Computed values

We ran HSE12s on ScNb2Mn3 (P4/mmm) (at 8 GPa) (remark: doubtful: the cells may be in different spin or electronic states, so their differences needn't come from the stated change) and found that its net magnetic moment is 1.24 μB per atom.
We ran r²SCAN+rVV10 on Pb2Fe2OS2F2 (I4/mmm) (at 2 GPa) and found that its net magnetic moment is 0.89 μB per atom.
We ran r²SCAN+rVV10 on Hf2CrN3 (Immm) (biaxially strained by +1.5% in the (001) plane, cell otherwise fixed) and found that its net magnetic moment is 0.44 μB per atom.
We ran HSE06 on Pt7Ni2 (P-31m) (+0.8% biaxial strain in the (11-20) plane) and found that its net magnetic moment is 0.55 μB per atom.
We ran HSE06 on Cu2CrScO4 (P2/m) (keeping the Cu2CrGaO4 lattice) and found that its net magnetic moment is 0.00 μB per atom.
When KGdTe2 (R-3m) (+1.6% uniaxial strain along [0001]) is calculated with r2SCAN, the net magnetic moment is 1.75 μB per atom.
When MoAg8 (I4/mmm) is calculated with HSE06, the net magnetic moment is 0.47 μB per atom.
We ran r2SCAN on MnSnO3 (R-3) (on the lattice of MgSnO3) and found that its net magnetic moment is 1.00 μB per atom.
When TaRuO4 (Cmmm) is calculated with HSE06, the net magnetic moment is 0.17 μB per atom.
When BaMnWO6 (P312) (-2% uniaxial strain along [11-20]) is calculated with PBEsol+U, the net magnetic moment is 0.33 μB per atom.
We ran r2SCAN on Co6ZnGaSi4 (P6/mmm) and found that its net magnetic moment is 0.24 μB per atom.
We ran r²SCAN+D3(BJ) on VSnS2Se2 (P-3m1) ((0001)-plane biaxial strain: +1%) and found that its net magnetic moment is 0.17 μB per atom.